| formula | symmetry | system | theory | remark | result |
|---|---|---|---|---|---|
| Be2Zn2STe3 | P-4m2, No. 115 | indium on the beryllium site (In_Be), 1 out of 8 | DFT-r2SCAN | doubtful | total magnetization of the cell 0.112 μB; highest spin magnetic moment among all atomic sites 0.030 μB |
| RuCoNi | Pmm2, No. 25 | - | DFT-PBEsol | - | theoretical bandgap energy 0.00 eV |
| YScTa2Ir4Sb2P2 | Pm | - | DFT-r2SCAN | - | formation energy -0.85 eV atom⁻¹ |
| (0 1 0)-oriented K2Cd3SnP4 surface | Cm, No. 8 | 8.6 Å thick film | DFT-HSE06 | - | conduction band minimum below the vacuum level 3.38 eV |
| Al3B5N5P3 | Cm, No. 8 | neutral aluminum vacancy (V_Al) (site 3 of 3), supercell size: 32 atoms | DD-PBE0 | - | theoretical max. energy gap near EF 0.837 eV; theoretical electronic gap between occupied and empty levels 0.000 eV |
| CrAu12Ag3 | P4/mmm, No. 123 | neutral silver vacancy (V_Ag) (site 2 of 2), 32-atom supercell, referenced to the pure elements | PET-OMat-S (machine-learned potential) | - | formation energy E_f 0.55 eV |
| AlB2-type scandium diboride | P6/mmm, No. 191 | zinc on the scandium site (Zn_Sc), 1 out of 8 | vdW-DF3-opt1 | - | DOS near EF (about ±0.4 eV) 0.269 states/eV per atom |
| RhPt4Al5 | P4/m, No. 83 | - | DFT-HSE06 | doubtful: it includes the strain energy of another functional's geometry | formation energy -1.14 eV atom⁻¹ |